According to RPBE//rev-vdW-DF2, the reaction Zr(C2H5)CpCl2* → ZrCpCl2* + C2H5* on Al-terminated D023-ZrAl3(110) (remark: a bond is so stretched that an adsorbate may be little more than its pieces; the top lies below the separated reactants or products) has an activation barrier relative to the adsorbed reactant of -0.03 eV.
According to optB88-vdW//rev-vdW-DF2, adsorbed Cu(acac)2 → adsorbed Cu(CH3C(O)CHC(CH2)O)(acac) + adsorbed H on Al-terminated θ-CuAl2(001) pre-covered by C2H5 at 2.7 nm⁻² (1.83 nm² cell, acac: acetylacetonate) (remark: the same calculation in rev-vdW-DF2 missed its lab check on clean surfaces' barriers; the surface itself rearranges; it may split as it lands) has an activation barrier relative to the adsorbed reactant of 1.09 eV.
At the r2SCAN+rVV10//rev-vdW-DF2 level, the surface reaction TiF4(ad) → TiF3(ad) + F(ad) on the Si termination of C54-TiSi2(111) in the presence of 5.9 preadsorbed I atoms per nm² (cell cross-section 1.36 nm^2) (remark: the same calculation in rev-vdW-DF2 missed its lab check on clean surfaces' barriers; the layer has a lower arrangement that the search missed; the surface itself rearranges; a lower path, on which other bonds change too, may exist; DFT didn't follow the whole path) shows an activation barrier relative to the adsorbed reactant of 1.67 eV, a TS energy vs. gas-phase reactant of 1.37 eV and a change in transition-state energy from the clean surface, with both energies relative to the gas of 1.49 eV.
At the optB88-vdW//rev-vdW-DF2 level, the reaction N2H4* → 2 NH2* on Mo(110) precovered with 2.3 (EtCp) per nm² (1.75 nm² cell) (remark: the same calculation in rev-vdW-DF2 missed its lab check on clean surfaces' barriers) shows an activation barrier relative to the adsorbed reactant of 0.24 eV and a reverse activation barrier from the separately adsorbed products of 3.14 eV.
At the rev-vdW-DF2 level, the reaction Al(N(CH3)2)(EtCp)* → Al(EtCp)* + N(CH3)2* on Al-terminated NiAl(100) (remark: this method missed its lab check; an adsorbate's ring lies on the surface, and has nearly left its metal) shows an activation barrier relative to the adsorbed reactant of 1.05 eV.
At the RPBE//rev-vdW-DF2 level, the surface reaction CH3CH2I* → C2H5* + I* over Ir(111) in the presence of 3.1 adsorbed acac groups per nm² (1.61 nm² cell, acac: acetylacetonate) (remark: the layer has a lower arrangement that the search missed; the layer rearranges into a higher form than its reference, and a lower one may exist; the search may have missed a lower arrangement of the layer; further bonds break past the saddle; the reactant is unbound in this method, so this means little) shows an activation barrier relative to the adsorbed reactant of 2.69 eV.
According to rev-vdW-DF2, NO* → N* + O* on Al/Ru-terminated RuAl(110) (remark: this method missed its lab check) has an activation barrier relative to the adsorbed reactant of 0.24 eV.
At the r2SCAN+rVV10//rev-vdW-DF2 level, the reaction SiCl3OCH(CH2N(CH3)2)(CH3)* → dmap* + SiCl3* on Ni/Si-terminated NiSi(010) (axes b < a < c) (dmap: 1-dimethylamino-2-propoxide) (remark: the same calculation in rev-vdW-DF2 missed its lab check; the surface itself rearranges; it probably has a faster way to split; only an estimate, as no saddle converged) shows an activation barrier relative to the adsorbed reactant of 0.92 eV and a TS energy vs. gas-phase reactant of -0.72 eV.